Task: estimate the DFT-LDA result for Fe7Pt (space group Im-3m).
Answer: calculated bandgap 0.0 eV

Task: estimate the DFT-LDA result for orthorhombic InAl2As2Sb (space group Imm2) (-3% strain applied along the [001] axis).
Answer: calculated bandgap 0.4 eV